## ordered Hg₀.₄Zn₀.₆S₀.₄Te₀.₆ in R3m, no. 160
SCAN+rVV10 results
remark: doubtful: it includes the strain energy of another functional's geometry
formation energy from the elements: -0.37 eV/atom

## Zn4SSe3 in P-4m2
DFT (r2SCAN) results
calculated direct band gap: 2.006 eV

## Bi3SbS4Br4 in P1, +1.2% biaxial strain in the (100) plane
r2SCAN+D3(BJ) results
lowest zone-center optical phonon frequency (negative if imaginary): 36.21 cm⁻¹

## Ti₂VBi intermetallic in P4/mmm, no. 123
DFT (LDA) results
average DOS within approximately ±0.2 eV of the Fermi level: 0.855 states/eV per atom
average Fermi velocity: 2.980 10⁵ m/s

## O₃SZn₄ in I4̄2m, no. 121, at 12 GPa
DFT (r2SCAN) results
lowest zone-center optical phonon frequency (negative if imaginary): 103.8 cm⁻¹
mean high-frequency relative permittivity: 4.807
polarization-averaged long-wavelength refractive index: 2.192

## magnesium bismuth oxide MgBi₂O₆ in P4₂/mnm, no. 136, -0.5% biaxial strain in the (001) plane
DFT (r2SCAN) results
remark: doubtful
lowest zone-center optical phonon frequency (negative if imaginary): 61.90 cm⁻¹

## ScGa2AlO6 in R-3
TM results
remark: doubtful: it includes the strain energy of another functional's geometry
formation energy from the elements: -2.59 eV/atom

## ordered MgS₀.₅Se₀.₅ in P3m1, no. 156
DFT (LDA) results
relative total energy (R3̄m phase taken as zero): 59.58 meV/atom

## Mg2Cd3S3Te2 in R3m, -0.8% uniaxial strain along [11-20]
PET-OMat-S+D3(BJ) (machine-learned potential) results
lowest zone-center optical phonon frequency (negative if imaginary): 20.03 cm⁻¹

## ordered Hf₀.₅Zr₀.₅S₁.₅Se₀.₅ in Pm, no. 6
HSE06+D3 results
lowest zone-center optical phonon frequency (negative if imaginary): 63.47 cm⁻¹

## cadmium cyanamide in I4̄2d, no. 122, on the lattice of ZnCN2
DFT (r2SCAN) results
remark: doubtful: a control may not isolate what it is meant to, or may not be quite as described
calculated direct band gap: 2.854 eV

## HfNi₃Pt₃Zn₃Zr₂ in Imm2, no. 44
r2SCAN+rVV10 results
volume per atom: 15.1 Å^3/atom

## strontium palladium iridium germanide SrPdIrGe₂ in I4̄m2, no. 119
hybrid DFT (HSE06) results
average DOS within approximately ±0.2 eV of the Fermi level: 0.476 states/eV per atom

## tin telluride in P6₃mc, no. 186
rVV10 results
average DOS within approximately ±0.2 eV of the Fermi level: 0.055 states/eV per atom

## PtIr₂Cu₃ intermetallic in P6̄m2, no. 187, +0.75% biaxial strain in the (0001) plane
optB88-vdW results
volume per atom: 13.9 Å^3/atom

## double perovskite Ba₂NbO₆Sc
SevenNet-l3i5 (machine-learned potential) results
remark: without LO-TO splitting
highest-frequency Γ mode without LO–TO splitting: 757 cm⁻¹